[r²SCAN] Mg2Pd4CuSb in R-3m: elastic modulus c11 = 200 GPa, elastic modulus c12 = 97.5 GPa, elastic modulus c13 = 85.3 GPa, elastic modulus c33 = 199 GPa, elastic modulus c44 = 27.2 GPa, elastic modulus c14 = -31.1 GPa
[r²SCAN] LaAg3Ga in Cm: elastic modulus c46 = -2.1 GPa
[r2SCAN+rVV10] La2SnBi6 in C2/m: elastic modulus c11 = 49.6 GPa, elastic modulus c12 = 30.9 GPa, elastic modulus c13 = 23.0 GPa, elastic modulus c22 = 72.1 GPa, elastic modulus c23 = 43.5 GPa, elastic modulus c33 = 71.2 GPa
[r2SCAN+rVV10] C9H17NO4 in P21: elastic modulus c44 = 14.9 GPa, elastic modulus c55 = 8.2 GPa, elastic modulus c66 = 12.8 GPa, elastic modulus c15 = -1.6 GPa, elastic modulus c25 = 1.4 GPa, elastic modulus c35 = -0.7 GPa